First-principles data

formula & case & theory & remark & O K-edge XAS centroid shift std. dev. (1σ, 29 sites) [eV] & mean O K-edge XAS centroid shift for the 4 sites bonded to 2 In and 1 Ga, relative to the same atom in the defect-free structure [eV] & mean O K-edge XAS centroid shift for the 6 sites bonded to 2 In and 2 Ga, relative to the same atom in the defect-free structure [eV] & mean O K-edge XAS centroid shift for the 8 sites bonded to 3 In and 1 Ga, relative to the same atom in the defect-free structure [eV] & O K-edge XAS centroid shift versus the same atom in the defect-free cell, averaged over 3 sites with 4 In neighbours [eV] & mean O K-edge XAS centroid shift for the 5 sites bonded to 1 In and 2 Ga, relative to the same atom in the defect-free structure [eV] \\
\hline
In-Ga-O in the amorphous phase (In:Ga at. ratio 2:1) & O atom (of those within 4 Å) whose 1s level changes most at an O vacancy (charge 0) & r2SCAN with half a core hole & such values missed their lab check; a learned potential made the glass; some sites may ionize in a larger cell; some sites aren't minima in HSE06; some sites include a lasting rearrangement of the glass & 0.19 & -0.16 & -0.16 & -0.19 & -0.25 & -0.20 \\